* Ru(C2H5)Cp(CO)2 adsorbed on Ru(10-15): rev-vdW-DF2 zero-point energy change on adsorption -0.14 eV, net Bader charge on the adsorbate -1.11 e, work function change on adsorption (one adsorbate per 1.69 nm²) -0.24 eV, highest harmonic wavenumber of the adsorbate 3123 cm-1
* amorphous Al2O3 film with Mo(110) top and bottom electrodes and 6.2 × 10¹⁴ cm⁻² of extra oxygen, mean line of the regular Al atoms 3 to 5.5 Å from the metal in the amorphous Al2O3 in a stack: PBEsol ΔSCF on r²SCAN geometries (remark: one small model of the interface; the stack has a lower, rebuilt form; the oxide's binding energies are probably too high) core-level Al 2p binding energy (from the Fermi level, calibrated to one measured line) 75.36 eV
* AlAs, Ca_Al defect: r²SCAN with HSE06 band edges (remark: this method missed its lab check) highest stable charge 1 e, lowest stable charge -1 e
* Si-doped InGaZnO4 (R3m, 4% of In sites, 4.9×10²⁰ cm⁻³), gallium and zinc occupying different crystal layers, neutral dopant superlattice, r2SCAN cell parameters of the undoped host, SOC excluded: r2SCAN (remark: not checked against measurements) number of free electrons per dopant 1
* a-InGaZnO (In:Ga:Zn = 1:1:2), O atom (bonded to 1 Ga and 3 Zn; to 1 Ga and 2 Zn without the defect; 2.58 Å from the defect) at an O vacancy (charge +2; the missing O was bonded to 1 In, 1 Ga and 2 Zn; nearest metals Zn at 1.8 Å, In at 2.3 Å, Zn at 2.5 Å, Zn at 3.0 Å and Ga at 3.1 Å): HSE06 on r²SCAN geometries (remark: such values missed their lab check; a learned potential made the glass; includes a lasting rearrangement of the glass; the sign means little, as η is near 1) quadrupole coupling C_Q of ¹⁷O -1.21 MHz
* interstitial H near the HfO2/Si(001) interface, 0.9 Å into the Si from interface 1, the upper (001) face of Si against HfO2, bonded to 1 O at charge +1, bonded to 1 Si at charge -1: TASK (remark: one site in one model; its depth differs with its charge; the same calculation in HSE06 missed its lab check) effective correlation energy U (charge 0) -1.98 eV
* gas-phase dissociative electron attachment e⁻ + SiMe2Br2 → SiMeBr2 + CH3⁻: B2GP-PLYP-D3(BJ)//ωB97X-D3(BJ) (remark: not checked against measurements) thermochemical threshold energy at 0 K 3.85 eV
* BHBr2···Al(CH3)2Br product complex formed by gas-phase ligand exchange between BBr3 and AlH(CH3)2, S = 0: r²SCAN-D4//ωB97X-D3(BJ) (remark: not checked against measurements) enthalpy at 298 K relative to the separated reactants -160.8 kJ/mol